Calculated properties

trigonal yttrium scandium gallium nitride (YScGaN3) [P3m1]
functional: PET-MAD-S 1.6 (machine-learned potential)
incompressibility: 187 GPa

fluorite cadmium difluoride [Fm-3m]
functional: optB88-vdW
incompressibility: 98 GPa
lab value: bulk modulus 100.53 GPa (fluorite, 295 K, isothermal, ultrasonic pulse)

Pt3In [Pm-3m], on the lattice of Ag3In
functional: DFT-PBE
incompressibility: 84 GPa

tetragonal intermetallic TiAgAl [I4mm]
functional: DFT-PBEsol
incompressibility: 122 GPa